DFT results

Q: What does PBEsol give for LuGe2TaO6 [Fm-3m, no. 225] (remark: doubtful)?
A: The hole effective mass (harmonic mean over directions) is 1.642 m₀.

Task: estimate the rev-vdW-DF2 result for PbMgI4 [R-3m, no. 166].
Answer: hole effective mass (harmonic mean over directions) 0.937 m₀

Task: estimate the rev-vdW-DF2+U result for pyrophanite (manganese titanate) (remark: doubtful).
Answer: hole effective mass (harmonic mean over directions) 2.848 m₀

Task: estimate the PBE result for cubic K2SnBr6 [Fm-3m] (remark: doubtful).
Answer: hole effective mass (harmonic mean over directions) 1.237 m₀

Q: What does r²SCAN give for SnGeSi2O8 [Cmm2]?
A: The hole effective mass (harmonic mean over directions) is 1.400 m₀.

Q: What does r²SCAN give for lithium orthoantimonate [Pmn2_1, no. 31]?
A: The hole effective mass (harmonic mean over directions) is 1.273 m₀.

Task: estimate the PBE+D3 result for a sheet of gold(I) chloride (remark: doubtful).
Answer: hole effective mass (harmonic mean over directions) 0.382 m₀

Task: estimate the r²SCAN result for InScN2 [P3m1, no. 156].
Answer: hole effective mass (harmonic mean over directions) 0.555 m₀, isotropic shear modulus μ (Hill approximation) 47.43 GPa, Hill Young's modulus EH 127.5 GPa, elastic modulus C11 230.8 GPa and elastic modulus C12 128.2 GPa

Task: estimate the r²SCAN result for Mg4Zn3O7 [R-3m, no. 166] (+3% uniaxial strain along [1-100], other dimensions held).
Answer: hole effective mass (harmonic mean over directions) 1.297 m₀, energy relative to the unstrained structure 8.212 meV atom⁻¹ and tension-positive uniaxial stress 9.277 GPa

Q: What does RPBE+D3 give for In4Ga4S3Se5 [P3m1, no. 156] (+6.75% shear strain between [1-100] and [0001]) (remark: doubtful: the cell's symmetry or starting geometry may have kept it from a lower structure)?
A: The hole effective mass (harmonic mean over directions) is 0.295 m₀.

Task: estimate the r²SCAN result for cubic double perovskite strontium zinc tungstate (at 2 GPa) (remark: doubtful).
Answer: hole effective mass (harmonic mean over directions) 0.692 m₀

Q: What does PBE give for YScSi2O7 [C2/c, no. 15] (C2 order with 33% unlike pairs) (remark: doubtful)?
A: The hole effective mass (harmonic mean over directions) is 3.106 m₀.

Task: estimate the LDA result for InGaS2 [P6_3mc, no. 186].
Answer: hole effective mass (harmonic mean over directions) 0.255 m₀

Q: What does PBE give for HgZnS2 [P6_3mc, no. 186] (+0.75% uniaxial strain along [1-100])?
A: The hole effective mass (harmonic mean over directions) is 0.156 m₀, the energy relative to the unstrained structure is 0.209 meV atom⁻¹ and the tension-positive uniaxial stress is 0.428 GPa.

Task: estimate the r2SCAN+D3(BJ) result for CdSnO3 [R32] (remark: doubtful).
Answer: hole effective mass (harmonic mean over directions) 1.646 m₀

Task: estimate the PBE result for KLaO2 [R-3m].
Answer: hole effective mass (harmonic mean over directions) 1.567 m₀